First-principles data

* vacant O site near the interface of orthorhombic-phase Hf0.5Zr0.5O2(100) on amorphous SiO2, 1.8 Å into the orthorhombic Hf0.5Zr0.5O2 layer from interface 1, coordinated by 2 Hf plus 1 Zr: TASK (remark: one site in one model; the same calculation in HSE06 missed its lab check) ε(0/-2) − E_VBM (orthorhombic Hf0.5Zr0.5O2) 4.82 eV